Computed values

HSE06 predicts that La on Hf's site next to Sn on Hf's site in monoclinic HfO2 in P21/c has a net spin moment (charge +2) of 3 μB, a net spin moment (charge 0) of 1 μB, a net spin moment (charge -1) of 0 μB and a net spin moment (charge -3) of 0 μB.
HSE06 predicts that a Zn_Si-C_i pair in diamond cubic Si in Fd-3m, no. 227 (remark: Zn_Si–C_i(+1) can rearrange into a lower defect; Zn_Si–C_i(+1) has rearranged away from the named sites; the host may rearrange around Zn_Si–C_i(+1); Zn_Si–C_i can rearrange into a lower defect) has a net spin moment (charge +1) of 1 μB.